DFT results

Calculations on a vacuum-separated ZrO$_2$ (011) slab containing 8 cation planes and constructed from the non-centrosymmetric orthorhombic structure (space group Pca2_1) (c-axis polarization, NH-for-O substitution on both sides of the slab (1 per side, cell area 38 Å²)) with r2SCAN+rVV10 (remark: not checked against measurements; it may have no barrier to the lower form; only metastable) yield a percent change in the distance between cation planes 7 and 8 with respect to the bulk (counting from the positively polarized surface) of -13.9 %.